Computed values

With HSE06, we obtain for YCu<sub>4</sub>Zn<sub>2</sub> [No. 139] (+0.75% biaxial strain in the (001) plane) a volume per atom of 15.2 Å³/atom.

With MS1, we obtain for CsYIn<sub>2</sub>Br<sub>6</sub> [No. 146] a volume per atom of 42.8 Å³/atom.

Calculations on VPd [Pmma] with r²SCAN yield a volume per atom of 13.9 Å³/atom.

With r2SCAN+D3(BJ), we obtain for LaBiO2I2 [P4mm] a volume per atom of 25.5 Å³/atom.

With PBEsol, we obtain for WPt2Cu [Pmmm] a volume per atom of 14.2 Å³/atom.

With LDA, we obtain for MgB<sub>2</sub>S<sub>4</sub> [No. 87] a volume per atom of 16.2 Å³/atom.

With r2SCAN+rVV10, we obtain for MnFeSe2 [P-4m2] a volume per atom of 18.6 Å³/atom.

With r2SCAN+SOC, we obtain for CdHg<sub>3</sub>Se<sub>3</sub>Te [No. 160] a volume per atom of 30.6 Å³/atom.